| crystal | symmetry | case | theory | remark | result |
|---|---|---|---|---|---|
| As3 In4 P1 | R3m | neutral As-site vacancy (site 3 of 3), 32-atom host supercell | GGA-PBEsol | - | computed E$_{LUMO}$ − E$_{HOMO}$ 0.000 eV |
| α-Mg | - | - | DFT-LDA | doubtful | near-Fermi-level density of states (DOS, window half-width ≈ 0.4 eV) 0.365 states/eV per atom |
| Se1 Te2 Zn3 | C222 | - | PET-MAD-S 1.6 (machine-learned potential) | - | cell volume per atom 26.5 A^3/atom |
| C1 Ge1 Si2 | R3m | - | SevenNet-l3i5 (machine-learned potential) | doubtful: it relaxed to a cell whose proportions differ from the given one's by over 8% | cell volume per atom 15.1 A^3/atom |
| zinc-blende GaBi | F-43m | Se substituting for Bi, 25% Se | GGA-PBE | - | lattice parameter a 6.379 Å; average of the 4 shortest interatomic distances from the doping site 2.689 Å; change in average atomic volume -3.408 % |
| N1 Ta1 | P$\bar{6}$m2 | (11$\bar{2}$0) surface, film 8.7 angstroms in thickness | r2SCAN meta-GGA | - | near-Fermi-level density of states (DOS, window half-width ≈ 0.2 eV) 0.477 states/eV per atom |
| S3 Se3 Sn2 Ta1 | Cm | sheet, 1 monolayer | r2SCAN+D3(BJ)+SOC | - | near-Fermi-level density of states (DOS, window half-width ≈ 0.2 eV) 0.188 states/eV per atom |
| ScInN2 | - | (110) film, about 9 Å thick ({100} on the underlying cubic axes), with Al for the outermost Sc | GGA-PBEsol | - | CBM depth below vacuum 4.18 eV |
| Sn4Se5S3 | Cm | - | PBE+D3(BJ) | - | mean interlayer spacing ⟨d⟩ 5.948 Å |
| Sc5InN6 | C2/m | - | MACE-MPA-0+D3(BJ) (machine-learned potential) | - | formation energy from the elements -1.75 eV atom⁻¹ |
| Bi1 La2 | I4/mmm | (100) surface, film 4.6 angstroms in thickness | GGA-PBEsol | - | near-Fermi-level density of states (DOS, window half-width ≈ 0.2 eV) 1.984 states/eV per atom |
| Hf1 S1 Se1 | C2/m | sheet, 3L | optB88-vdW | - | m$_{h}$* (harmonic average over directions) 0.209 m₀ |
| In4 P3 Sb1 | P$\bar{4}$3m | Si substituting for Sb, 1 out of 4 | rev-vdW-DF2 | - | computed E$_{LUMO}$ − E$_{HOMO}$ 0.000 eV |
| Ge1 Si1 Ti2 | Pmmm | neutral Ge on the Ti site (site 2 of 2), supercell size: 32 atoms, reference: pure elements | GGA-PBE | - | ΔE$_{f}$ 1.52 eV |
| hexagonal CdTe | - | (10$\bar{1}$0) surface, film 4.0 angstroms in thickness | r2SCAN+rVV10 | doubtful: it includes the strain energy of another functional's geometry | surface energy γ 0.30 J m-2 |
| Ge7 Si1 | P3m1 | neutral Si-site vacancy, Ge-rich limit, 32-atom supercell | PET-OMat-S (machine-learned potential) | - | ΔE$_{f}$ 2.36 eV |